First-principles data

At the the relaxation of a second structure type (r²SCAN) level, InAuZr (F-43m, No. 216) shows a DFT band gap in the ZrBeSi-type structure of 0.00 eV.